Simulation summary

SrZnSn [P-6m2, hexagonal] was studied in DFT-r2SCAN (remark: doubtful), where its mean Fermi velocity ⟨v_F⟩ equals 4.403 10⁵ m/s. 3R-NbS2 [R3m] (+1% uniaxial strain along [11-20]) was studied in r2SCAN+D3(BJ), where its mean Fermi velocity ⟨v_F⟩ equals 2.175 10⁵ m/s, its strain energy equals 0.889 meV atom⁻¹ and its σ_uniaxial (tensile > 0) equals 1.546 GPa. PtCu3 [Pm-3m] was studied in DFT (LDA) (remark: doubtful), where its mean Fermi velocity ⟨v_F⟩ equals 5.130 10⁵ m/s. Within vdW-DF3-opt1, silver antimony ditelluride [Cmmm, orthorhombic] (fixed AuSbTe2 cell) (remark: doubtful) is found to have a mean Fermi velocity ⟨v_F⟩ of 7.981 10⁵ m/s. Within DFT-HSE06, MgInSnAs [P4mm, tetragonal] (remark: doubtful) is found to have a mean Fermi velocity ⟨v_F⟩ of 8.675 10⁵ m/s. V2MoNi [P4/mmm, tetragonal] (pressure: 1.5 GPa) was studied in HSE12s (remark: doubtful), where its mean Fermi velocity ⟨v_F⟩ equals 3.292 10⁵ m/s. ScPt2Zn [P4/mmm, tetragonal] was studied in DFT (LDA) (remark: doubtful), where its mean Fermi velocity ⟨v_F⟩ equals 7.355 10⁵ m/s. RuPtRhAl [F-43m, cubic] (fixed RuPtNiAl cell) was studied in DFT-HSE06, where its mean Fermi velocity ⟨v_F⟩ equals 2.847 10⁵ m/s. L12 TiPt3 (uniaxial strain ∥ [110]: -3%) was studied in WC, where its mean Fermi velocity ⟨v_F⟩ equals 2.471 10⁵ m/s. Within MS2, CaZn [Cmcm, orthorhombic] (applied [100]–[010] shear of +3.6%) (remark: doubtful) is found to have a mean Fermi velocity ⟨v_F⟩ of 4.979 10⁵ m/s. Within DFT-PBEsol, TaMo [Fd-3m, cubic] (fixed WMo cell) (remark: doubtful) is found to have a mean Fermi velocity ⟨v_F⟩ of 7.526 10⁵ m/s. Within AM05, vanadium hemicarbide [P-3m1, trigonal] (remark: doubtful) is found to have a mean Fermi velocity ⟨v_F⟩ of 2.037 10⁵ m/s.